Simulation summary

compound; space group; system; method; result
delafossite CuRhO2; #166; under biaxial strain of +1.5% in the (0001) plane; SevenNet-0 (machine-learned potential); lowest optical phonon at the zone centre (negative if imaginary) 96.49 cm⁻¹
Cr3GaB4; Pmmm; -; PET-OMat-S (machine-learned potential); lowest optical phonon at the zone centre (negative if imaginary) 129.0 cm⁻¹
Hf2Nb3N5; #166; -; PET-MAD-S 1.6 (machine-learned potential); lowest optical phonon at the zone centre (negative if imaginary) 78.50 cm⁻¹
Na2Mg5Sn3; #139; -; PET-OMAD-S (machine-learned potential); lowest optical phonon at the zone centre (negative if imaginary) 46.99 cm⁻¹
LiBSiO4; #82; -; DFT (PBEsol); "lowest optical phonon at the zone centre (negative if imaginary) 259.7 cm⁻¹; mean electronic relative permittivity 2.752; long-wavelength refractive index (mean over directions) 1.659; birefringence (extraordinary less ordinary index) 0.012"
cubic perovskite PbSnO3; Pm-3m; -; r2SCAN meta-GGA; "lowest optical phonon at the zone centre (negative if imaginary) -108.4 cm⁻¹; mean electronic relative permittivity 5.607; long-wavelength refractive index (mean over directions) 2.368; birefringence (extraordinary less ordinary index) 0.000"
Co5AgNi4; P3m1; -; EAM (force field); lowest optical phonon at the zone centre (negative if imaginary) 34.37 cm⁻¹
Pb3Sn2S2Se3; #166; -; PET-MAD-S 1.6 (machine-learned potential); lowest optical phonon at the zone centre (negative if imaginary) 11.01 cm⁻¹
Sc2LaAlO6; #146; -; DFT (PBE); lowest optical phonon at the zone centre (negative if imaginary) 73.01 cm⁻¹
h-boron nitride; -; +1.5% (0001) biaxial strain, out-of-plane dimension fixed; r2SCAN+rVV10; lowest optical phonon at the zone centre (negative if imaginary) 17.20 cm⁻¹
Al5P3As2; #119; -2.25% (110) biaxial strain, out-of-plane dimension fixed; r2SCAN meta-GGA; "lowest optical phonon at the zone centre (negative if imaginary) 85.85 cm⁻¹; mean electronic relative permittivity 7.596; long-wavelength refractive index (mean over directions) 2.756"
PbBr2 (plumbous bromide); -; free-standing 2D crystal; PET-OMat-S (machine-learned potential); lowest optical phonon at the zone centre (negative if imaginary) 57.87 cm⁻¹